Calculated properties

At the PW91 level, Al2NP(11-20) surface (space group R3m) (6.9 Å film) shows a VBM depth below vacuum of 5.2 eV.
According to HSE06@PBE, beta-gallium(III) selenide(010) surface (11.7 Å film) has a VBM depth below vacuum of 5.9 eV.
According to PBE, Ga2Al3P2As3(100) surface (space group Imm2) (6.0 Å film) has a VBM depth below vacuum of 5.3 eV.
According to r2SCAN, a sheet of Sb2Te3 (space group R-3m) (3 layers) has a VBM depth below vacuum of 4.5 eV.
According to PBE+D3(BJ), a sheet of BiAsSe2Te (space group R3m) (3 layers) (remark: doubtful) has a VBM depth below vacuum of 5.5 eV.
At the HSE06@PBE level, a 2D sheet of Sb2Se2Te (space group R3m) (1 layer) (remark: doubtful) shows a VBM depth below vacuum of 5.0 eV.
According to HSE06@PBE, Ga3AlIn2N6(10-10) surface (space group P31m) (9.9 Å film) has a VBM depth below vacuum of 6.2 eV.
According to WC, CuAlH4(100) surface (space group Cmmm) (5.9 Å film) has a VBM depth below vacuum of 4.8 eV.
At the WC level, SrCuSb(11-20) surface (space group P63/mmc) (4.5 Å film) shows a VBM depth below vacuum of 3.7 eV.
At the PBE level, ScY2AlO6(11-20) surface (space group P-6m2) (5.3 Å film) shows a VBM depth below vacuum of 4.9 eV.
At the SCAN level, Al3Sb2As(11-20) surface (space group P3m1) (8.6 Å film) shows a VBM depth below vacuum of 5.2 eV.
At the HSE06@PBE level, hafnium silicate(010) surface (space group Cmmm) (13.0 Å film) shows a VBM depth below vacuum of 8.5 eV.